First-principles data

We ran r²SCAN on RbSrBiO3 (P-3m1) and found that its V/N is 20.2 Å3/atom.